Simulation summary

zinc-blende GaP [F-43m], Ge on P's site, charge 0, spin 1/2, about C1 symmetry, nucleus: P with 4 Ga at 2.36 to 2.39 Å, 3.81 Å from the atom with the most spin
functional: DD-PBE0 on HSE06 geometries
remark: sensitive to the k-mesh; the isotropic part lacks core polarization
isotropic component of the phosphorus-31 hyperfine tensor: 23.9 MHz
anisotropic part of the ³¹P hyperfine tensor, (A∥ − a_iso)/2: 19.5 MHz

Si(111), with one CH3 on each top Si atom, F atom (in CF2; bonded to C; one of 2 alike) of reacted CF2 (turned into C2H3F2 (with CH3 from the slab, on Si)), coverage 0.87 per nm²
functional: PBEsol ΔSCF on r2SCAN+rVV10 geometries
remark: not checked against measurements; other products may be lower
F 1s core-electron binding energy shift (ΔCEBE) relative to F bound to C in an isolated CF2 molecule: -5.01 eV

reaction HCl* → Cl* + H* on Ni-terminated δ-Ni2Si(100) (axes b < a < c) precovered with 2.9 PF3 per nm², slab cell with a surface area of 1.05 nm²
functional: rev-vdW-DF2
Cl-H bond length in the transition state (breaking bond): 1.39 Å
transition-state imaginary-mode wavenumber with immobile slab atoms, sign dropped: 184 cm⁻¹
net Bader charge of the adsorbate at the transition state: -0.07 e
ΔE_ZPE‡ for the forward reaction: -0.09 eV

TiN(111) with NH adsorbed at 100% of the lattice positions that the next N atoms would occupy, B atom (bonded to 3 Cl, and to N of the surface) of intact adsorbed BCl3, surface coverage 1.08 nm⁻²
functional: PBEsol ΔSCF on r2SCAN+rVV10 geometries
remark: its lab check passed, but had no case like this; an idealized termination
B 1s BE (vs. E_F, one-point calibration to experiment): 192.51 eV

interstitial H near the interface of SiO2 on the polar faces of 4H-SiC (model 3), 2.4 Å into the amorphous SiO2 from interface 2, the C face, (000-1), of 4H-SiC against SiO2, bonded to 1 O at charge +1, bonded to 1 O at charge -1, Fermi level at the VBM of 4H-SiC, against H2 molecules
functional: HISS
remark: one site in one model; its depth differs with its charge; not checked against measurements
defect formation energy in charge state +1: -1.25 eV

4H-SiC [P63mc], carbon-on-silicon antisite defect adjacent to a carbon-on-silicon antisite defect (CSi–CSi), 4H polytype, charge +1, spin 1/2, on the quasi-cubic site of Si and the quasi-cubic site of Si, about C1 symmetry, nucleus: C with 1 C at 1.66 Å and 3 Si at 1.92 to 1.94 Å, 2.51 Å from the atom with the most spin
functional: DD-PBE0 on HSE06 geometries
isotropic ¹³C hyperfine coupling constant: 49.4 MHz
dipolar ¹³C hyperfine coupling constant T (A∥ = a_iso + 2T): 5.87 MHz
net unpaired spin inside the atomic Voronoi polyhedron: 0.056 electrons

rock-salt AlN co-doped with 25 at.% Zn and 25 at.% Sn (cation basis), unstressed, disorder represented by a single Al24Zn12Sn12N48 quasirandom cell
functional: r²SCAN
remark: the same calculation in r2SCAN+rVV10 missed its lab check
total energy difference with respect to the wurtzite phase: 475.3 meV per formula unit

Mo [Im-3m], Cu-C pair (Cu on Mo's site and interstitial C), 108-site supercell, 3.52 Å apart, sharing 2 host neighbours, C beside 6 Mo
functional: r²SCAN
relaxation volume change ΔV_rel on pairing: 0.1 Å3
greatest distance moved by a host atom: 0.39 Å
net Bader charge of copper: -0.38 e
minimum Cu-Mo distance: 2.73 Å
displacement of Cu from the ideal lattice site: 0.03 Å
net Bader charge of carbon: -1.50 e